First-principles data

r2SCAN predicts that a neutral In-on-Zn antisite in ZnInF5 (space group C2/c) (28-atom cell) has an avg. 1NN radial relaxation around the defect (+ outward, − inward) of 0.063 Å and a maximum atomic displacement in the host lattice of 0.311 Å. r2SCAN predicts that a neutral antimony vacancy (site 5 of 5) in In₆AsSb₅ (space group #5) (36 atoms/cell) has an avg. 1NN radial relaxation around the defect (+ outward, − inward) of -0.421 Å and a maximum atomic displacement in the host lattice of 0.600 Å. r2SCAN predicts that a neutral Al vacancy (next to 4 Sb) in Ga2Al3As3Sb2 (space group Imm2) (30-atom cell) has an avg. 1NN radial relaxation around the defect (+ outward, − inward) of -0.303 Å and a maximum atomic displacement in the host lattice of 0.341 Å. r2SCAN+D3(BJ) gives a neutral sulfur vacancy in SrH₂S₂ (space group #164) (45 atoms/cell) an avg. 1NN radial relaxation around the defect (+ outward, − inward) of -1.886 Å and a maximum atomic displacement in the host lattice of 1.886 Å. r2SCAN gives a neutral scandium antisite on the aluminum site (6-fold site) in Sc₃NiAl₅ (space group #157) (27 atoms/cell) an avg. 1NN radial relaxation around the defect (+ outward, − inward) of 0.059 Å and a maximum atomic displacement in the host lattice of 0.074 Å. r2SCAN predicts that a neutral scandium antisite on the aluminum site in Sc₂MoAl₃ (space group #166) (24 atoms/cell) has an avg. 1NN radial relaxation around the defect (+ outward, − inward) of 0.051 Å and a maximum atomic displacement in the host lattice of 0.068 Å. r2SCAN predicts that a neutral oxygen vacancy (site 4 of 4) in Mn₃TeO₈ (space group #3) (24 atoms/cell) (remark: doubtful: the cell's symmetry or starting geometry may have kept it from a lower structure) has an avg. 1NN radial relaxation around the defect (+ outward, − inward) of 0.010 Å and a maximum atomic displacement in the host lattice of 0.254 Å. r2SCAN predicts that a neutral Sc vacancy (15-fold site) in Sc5Sn3 (space group P63/mcm) (32-atom cell) has an avg. 1NN radial relaxation around the defect (+ outward, − inward) of 0.003 Å and a maximum atomic displacement in the host lattice of 0.129 Å. r2SCAN gives a neutral gallium vacancy (site 1 of 2) in Ga₂AlN₃ (space group #9) (36 atoms/cell) an avg. 1NN radial relaxation around the defect (+ outward, − inward) of 0.174 Å and a maximum atomic displacement in the host lattice of 0.182 Å. r2SCAN predicts that a neutral Si-on-Ge antisite (next to 2 C) in Ge3Si5C6 (space group Cm) (42-atom cell) has an avg. 1NN radial relaxation around the defect (+ outward, − inward) of -0.054 Å and a maximum atomic displacement in the host lattice of 0.054 Å. r2SCAN gives a neutral strontium vacancy (site 1 of 4) in Sr₃Mg₂ (space group #123) (40 atoms/cell) an avg. 1NN radial relaxation around the defect (+ outward, − inward) of -0.351 Å and a maximum atomic displacement in the host lattice of 0.674 Å. r2SCAN gives a neutral strontium vacancy in SrRh₂P₂ (space group #154) (30 atoms/cell) an avg. 1NN radial relaxation around the defect (+ outward, − inward) of -0.047 Å and a maximum atomic displacement in the host lattice of 0.105 Å. r2SCAN gives a neutral gallium vacancy in GaAlNAs (space group #17) (32 atoms/cell) (remark: doubtful: the result may have an error that comes from the set-up or the analysis) an avg. 1NN radial relaxation around the defect (+ outward, − inward) of 0.363 Å. r2SCAN gives a neutral nitrogen vacancy (site 4 of 6) in GaAl₅N₆ (space group #156) (48 atoms/cell) an avg. 1NN radial relaxation around the defect (+ outward, − inward) of -0.033 Å and a maximum atomic displacement in the host lattice of 0.069 Å. r2SCAN gives a neutral Cd vacancy in Cd2Hg3Te5 (space group Cm) (30-atom cell) an avg. 1NN radial relaxation around the defect (+ outward, − inward) of -0.250 Å and a maximum atomic displacement in the host lattice of 0.286 Å. PBEsol predicts that a neutral oxygen vacancy in copper(II) oxide (space group #131) (+1.5% biaxial strain in the (001) plane, 32-atom supercell) has an avg. 1NN radial relaxation around the defect (+ outward, − inward) of -0.137 Å and a maximum atomic displacement in the host lattice of 0.143 Å. r2SCAN predicts that a neutral zinc vacancy in MnZnSnSe₄ (space group #74) (28 atoms/cell) has an avg. 1NN radial relaxation around the defect (+ outward, − inward) of 0.018 Å and a maximum atomic displacement in the host lattice of 0.093 Å. HSE06 predicts that a neutral silicon antisite on the hafnium site in HfSiC₂ (space group #26) (32 atoms/cell) has an avg. 1NN radial relaxation around the defect (+ outward, − inward) of -0.194 Å and a maximum atomic displacement in the host lattice of 0.243 Å. HSE06 predicts that a neutral O vacancy (site 1 of 2) in CuAsO4 (space group C2/c) (36-atom cell) has an avg. 1NN radial relaxation around the defect (+ outward, − inward) of -0.168 Å and a maximum atomic displacement in the host lattice of 0.297 Å. PBEsol predicts that a neutral mercury vacancy in SrHgO₂ (space group #166) (28 atoms/cell) has an avg. 1NN radial relaxation around the defect (+ outward, − inward) of 0.150 Å and a maximum atomic displacement in the host lattice of 0.150 Å. r2SCAN gives a neutral indium vacancy in InGa₃AlP₅ (space group #1) (40 atoms/cell) an avg. 1NN radial relaxation around the defect (+ outward, − inward) of -0.358 Å and a maximum atomic displacement in the host lattice of 0.677 Å. r2SCAN predicts that a neutral tin vacancy (site 1 of 2) in PbSn₄Te₅ (space group #12) (30 atoms/cell) has an avg. 1NN radial relaxation around the defect (+ outward, − inward) of 0.034 Å and a maximum atomic displacement in the host lattice of 0.153 Å. r2SCAN predicts that a neutral strontium antisite on the calcium site in SrCa₃Pt (space group #221) (40 atoms/cell) has an avg. 1NN radial relaxation around the defect (+ outward, − inward) of 0.078 Å and a maximum atomic displacement in the host lattice of 0.078 Å. r2SCAN gives a neutral aluminum vacancy (4-fold site) in theta-aluminium oxide (30 atoms/cell) an avg. 1NN radial relaxation around the defect (+ outward, − inward) of 0.093 Å and a maximum atomic displacement in the host lattice of 0.152 Å. r2SCAN+D3(BJ) predicts that a neutral selenium vacancy (next to 1 Mo and 2 Re) in Mo₃ReS₄Se₄ (space group #25) (24 atoms/cell) has an avg. 1NN radial relaxation around the defect (+ outward, − inward) of -0.070 Å and a maximum atomic displacement in the host lattice of 0.146 Å. r2SCAN predicts that a neutral rhodium vacancy (next to 4 Ni and 8 Rh) in Rh₃Ni₂ (space group #139) (25 atoms/cell) has an avg. 1NN radial relaxation around the defect (+ outward, − inward) of -0.030 Å and a maximum atomic displacement in the host lattice of 0.042 Å. r2SCAN predicts that a neutral gallium vacancy (next to 3 Ru and 6 Sc) in ScRuGa (space group #189) (27 atoms/cell) has an avg. 1NN radial relaxation around the defect (+ outward, − inward) of -0.077 Å and a maximum atomic displacement in the host lattice of 0.184 Å. r2SCAN gives a neutral magnesium vacancy in Mg₃ZrIr₄ (space group #229) (32 atoms/cell) an avg. 1NN radial relaxation around the defect (+ outward, − inward) of -0.042 Å and a maximum atomic displacement in the host lattice of 0.071 Å. r2SCAN gives a neutral silver vacancy in Cs₅AgO₂Te (space group #123) (36 atoms/cell) an avg. 1NN radial relaxation around the defect (+ outward, − inward) of 0.236 Å and a maximum atomic displacement in the host lattice of 0.236 Å. r2SCAN predicts that a neutral vanadium antisite on the molybdenum site (site 2 of 3) in VMo₇ (space group #166) (32 atoms/cell) has an avg. 1NN radial relaxation around the defect (+ outward, − inward) of -0.011 Å and a maximum atomic displacement in the host lattice of 0.015 Å. r2SCAN predicts that a neutral copper vacancy (site 3 of 3) in popovite (Cu₅As₂O₁₀) (34 atoms/cell) has an avg. 1NN radial relaxation around the defect (+ outward, − inward) of 0.113 Å and a maximum atomic displacement in the host lattice of 0.323 Å. r2SCAN gives a neutral nitrogen vacancy (site 2 of 4) in Ti₄NbCN₄ (space group #160) (40 atoms/cell) an avg. 1NN radial relaxation around the defect (+ outward, − inward) of 0.063 Å and a maximum atomic displacement in the host lattice of 0.103 Å.